Simulation summary

Within spin-polarised G₀W₀@HSE06 (with r2SCAN+U's spin-orbit coupling added), FeHfMgO$_{6}$V (space group No. 146) (start: HSE06) is found to have a QP band gap E$_{g}$ (G0W0/HSE06, with SOC) of 2.79 eV, an energy separation between spin-up and spin-down conduction band minima from one-shot GW on HSE06 with spin-orbit interaction of 1.79 eV and an offset of the lowest unoccupied d level above the conduction band edge from HSE06-based G₀W₀ including spin-orbit coupling of 0.00 eV.

BeCu$_{2}$O$_{4}$ (space group No. 227) (start: HSE06) was studied in spin-polarised G₀W₀@HSE06 (with r2SCAN+U's spin-orbit coupling added), where its QP band gap E$_{g}$ (G0W0/HSE06, with SOC) equals 2.49 eV, its energy separation between spin-up and spin-down conduction band minima from one-shot GW on HSE06 with spin-orbit interaction equals 5.02 eV and its offset of the lowest unoccupied d level above the conduction band edge from HSE06-based G₀W₀ including spin-orbit coupling equals 0.00 eV.

MoFeO3 (space group R-3) (start: HSE06) was studied in spin-polarised G₀W₀@HSE06 (with r2SCAN+U's spin-orbit coupling added), where its QP band gap E$_{g}$ (G0W0/HSE06, with SOC) equals 1.30 eV, its energy separation between spin-up and spin-down conduction band minima from one-shot GW on HSE06 with spin-orbit interaction equals 0.82 eV and its offset of the lowest unoccupied d level above the conduction band edge from HSE06-based G₀W₀ including spin-orbit coupling equals 0.00 eV.